## C3GeSi3Sn (Pm), biaxially strained by -0.8% in the (010) plane
DFT-LDA results
mean density of states in a window of roughly ±0.2 eV centred on EF: 0.088 states/eV per atom
energy difference ΔE with respect to the unstrained lattice: 1.742 meV atom⁻¹
mean in-plane stress (negative in compression): -2.591 GPa